Computed values

With GGA-PBE, we obtain for trigonal Ga5AlN4P2 (P3m1, No. 156) a mean atomic volume of 14.3 A^3/atom.